Q: What does DFT-PBEsol give for Nb2MoSi2 [P4/mbm]?
A: The bulk modulus B0 is 219 GPa.

Task: estimate the DFT-PBEsol result for Li4Si2TeSe4S [Cm].
Answer: bulk modulus B0 30 GPa